Compound; Symmetry; Method; Result
C2H6IP; Pbca; r2SCAN+D3(BJ)-ATM; calculated E_g^dir 3.222 eV
Zn₃SnO; Pm3̄m; PBEsol; density of states within about 0.2 eV of the Fermi energy 0.422 states/eV per atom
OsMn2Al3; P4/mmm; SevenNet-0 (machine-learned potential); ΔE_f -0.3 eV/atom
SnZn₄S₃Se₂; Imm2; PET-OMat-S (machine-learned potential); atomic volume 24 Å^3/atom